DFT results

r²SCAN gives the Mg-Ru-Ga compound Mg$_2$RuGa$_3$ (space group R-3m, rhombohedral) an incompressibility of 105 GPa.